Within HSE06, CdSn2I3Br3 (space group Cm, No. 8) (remark: doubtful: it includes the strain energy of another functional's geometry) is found to have a mixing energy relative to CdSn2I6 and CdSn2Br6 in the C2/m structure of 10.95 meV/atom.